Simulation summary

Crystal; Space group; Case; Theory; Remark; Smallest-magnitude principal value of the ⁹¹Zr hyperfine tensor [MHz]; Intermediate-magnitude principal value of the ⁹¹Zr hyperfine tensor [MHz]; A(⁹¹Zr) principal value (largest in magnitude) [MHz]
m-zirconium(IV) oxide; -; defect pair of a Si substitutional on Zr and a N substitutional on O, charge 0, spin 1/2, on the O site with 4 Zr at a mean 2.21 Å, about C1 symmetry, nucleus: Zr with 6 O at 2.03 to 2.26 Å and 1 N at 2.46 Å, 2.46 Å from the atom with the most spin; HSE06; "this charge is never the stable one; the isotropic part is numerically unsure by about 3 MHz; the isotropic part lacks core polarization"; -0.69; -1.15; -9.64
HfZrO4; Pc; Al on Zr's site next to La on Zr's site, polar orthorhombic phase, Hf and Zr in alternate (001) planes, charge -1, spin 1/2, about C1 symmetry, nucleus: Zr with 7 O at 2.06 to 2.22 Å, 2.15 Å from the atom with the most spin; HSE06; "this charge is never the stable one; the isotropic part is numerically unsure by about 3 MHz; the isotropic part lacks core polarization"; 6.55; 6.71; 7.25
2H-aluminium nitride; -; defect pair of a Zr substitutional on Al and a Ca substitutional on Al, charge -1, spin 1/2, about Cs symmetry, nucleus: Zr with 5 N at 2.07 to 2.73 Å, part of the defect and with the most spin; HSE06; "hardly checked against measurements for such a metal; much of the isotropic part may be the PAW potential's error; the isotropic part is numerically unsure by about 3 MHz; the orbital term is left out, and may be large; the isotropic part lacks core polarization"; 18.4; 43.7; 65.4